{"formula": "Al2BGaNP3", "sg": "Amm2", "case": "substitutional carbon on the nitrogen site (C(N)), site fraction 1/4", "xc": "PBEsol", "remark": "doubtful", "substitution energy [eV]": 2.50}
{"formula": "Cs2FI", "sg": "P4/mbm", "xc": "r²SCAN", "lattice constant a [Å]": 8.837, "lattice constant c [Å]": 4.236}